Simulation summary

| formula | symmetry | case | method | remark | result |
|---|---|---|---|---|---|
| rhombohedral LaGaO3 | R-3c | +3.6% uniaxial strain along [1-100] | DFT (r2SCAN) | - | E(ε) − E(0) 10.99 meV/atom; uniaxial tensile stress (negative in compression) 8.170 GPa |
| Cu2ZnGeS3Te | Cm | +1.5% shear strain between [001] and [010] | DFT (PBEsol) | - | E(ε) − E(0) 0.509 meV/atom; shear component of the stress tensor 0.544 GPa |
| BeTe | F$\bar{4}$3m, #216 | +1.5% uniaxial strain along [001], other dimensions held | DFT (PBEsol) | - | E(ε) − E(0) 1.329 meV/atom; uniaxial tensile stress (negative in compression) 1.497 GPa |
| ZnO | - | -3% biaxial strain in the (10-10) plane | hybrid DFT (HSE06) | doubtful | E(ε) − E(0) 13.19 meV/atom |
| Zn$_4$SeS$_2$Te | Cm, #8 | +3.6% uniaxial strain along [100], other dimensions held | DFT (PBEsol) | - | E(ε) − E(0) 9.514 meV/atom; uniaxial tensile stress (negative in compression) 3.747 GPa |
| PdP$_2$ | C2/c, #15 | -2.4% uniaxial strain along [001], other dimensions held | DFT (r2SCAN) | - | E(ε) − E(0) 11.50 meV/atom; uniaxial tensile stress (negative in compression) -9.312 GPa |
| PbSn$_5$Se$_6$ | C2/m, #12 | +2.4% shear strain between [001] and [010] | DFT (r2SCAN) | - | E(ε) − E(0) 1.586 meV/atom; shear component of the stress tensor 0.771 GPa |
| SiTe | Cmc2$_1$, #36 | -3% biaxial strain in the (010) plane | rev-vdW-DF2 | - | E(ε) − E(0) 14.64 meV/atom; mean biaxial stress (tension positive) -2.882 GPa |
| Cd$_2$Fe$_3$Si | R$\bar{3}$m, #166 | +1.6% biaxial strain in the (0001) plane | DFT (r2SCAN) | doubtful | E(ε) − E(0) 4.538 meV/atom |
| B1 MgTe | - | +1.5% biaxial strain in the (001) plane, other dimensions held | DFT (PBEsol) | - | E(ε) − E(0) 3.809 meV/atom; mean biaxial stress (tension positive) 1.703 GPa |
| BeZnTe$_2$ | R3m, #160 | +2.4% biaxial strain in the (0001) plane | DFT (r2SCAN) | - | E(ε) − E(0) 10.27 meV/atom; mean biaxial stress (tension positive) 2.798 GPa |
| GeSiO$_4$ | I4$_1$md, #109 | -1% uniaxial strain along [110] | PET-OMat-S+D3(BJ) (machine-learned potential) | - | E(ε) − E(0) 0.517 meV/atom; uniaxial tensile stress (negative in compression) -2.076 GPa |
| SrMg$_2$Bi$_2$ | I4/mmm, #139 | -1% biaxial strain in the (001) plane | DFT (r2SCAN) | - | E(ε) − E(0) 1.624 meV/atom; mean biaxial stress (tension positive) -0.850 GPa |
| Au$_3$VSe$_4$ | P$\bar{4}$3m, #215 | +1.5% biaxial strain in the (110) plane | DFT (PBEsol) | - | E(ε) − E(0) 2.083 meV/atom; mean biaxial stress (tension positive) 0.840 GPa |
| Sc$_2$CuAgSn$_2$S$_6$ | Cm, #8 | +2% uniaxial strain along [100], other dimensions held | PET-OMAD-S (machine-learned potential) | - | E(ε) − E(0) 1.463 meV/atom; uniaxial tensile stress (negative in compression) 1.163 GPa |
| zincblende HgS | - | +0.5% uniaxial strain along [001] | DFT (PBEsol) | - | E(ε) − E(0) 0.025 meV/atom; uniaxial tensile stress (negative in compression) 0.106 GPa |
| β-cristobalite SiO$_2$ | I$\bar{4}$2d, #122 | -1% uniaxial strain along [110] | PET-MAD-S 1.6+D3(BJ) (machine-learned potential) | - | E(ε) − E(0) 0.387 meV/atom; uniaxial tensile stress (negative in compression) -0.699 GPa |
| eta-AuSn$_4$ | Ccce, #68 | -1.5% uniaxial strain along [100] | hybrid DFT (HSE06) | doubtful | E(ε) − E(0) 0.696 meV/atom |
| LiAlI$_4$ | I$\bar{4}$, #82 | -1.5% biaxial strain in the (100) plane | r2SCAN+D3(BJ)-ATM | - | E(ε) − E(0) 1.002 meV/atom; mean biaxial stress (tension positive) -0.282 GPa |
| Rb$_2$HgGeSe$_4$ | I$\bar{4}$2m, #121 | -1% biaxial strain in the (100) plane | DFT (r2SCAN) | - | E(ε) − E(0) 1.100 meV/atom; mean biaxial stress (tension positive) -0.592 GPa |
| Cs3TeO4F | P-43m | +1.5% biaxial strain in the (111) plane | SevenNet-l3i5+D3(BJ) (machine-learned potential) | - | E(ε) − E(0) 1.486 meV/atom; mean biaxial stress (tension positive) 0.575 GPa |
| P | P2/m | +0.5% uniaxial strain along [010] | r2SCAN+D3(BJ) | - | E(ε) − E(0) 0.277 meV/atom; uniaxial tensile stress (negative in compression) 0.895 GPa |
| TiRu$_2$Ge | Fm$\bar{3}$m, #225 | +5.4% shear strain between [110] and [001] | hybrid DFT (HSE06) | - | E(ε) − E(0) 17.94 meV/atom; shear component of the stress tensor 7.851 GPa |
| HgGa$_4$P$_4$Se | R3m, #160 | -0.75% biaxial strain in the (0001) plane | DFT (PBEsol) | - | E(ε) − E(0) 1.227 meV/atom; mean biaxial stress (tension positive) -1.233 GPa |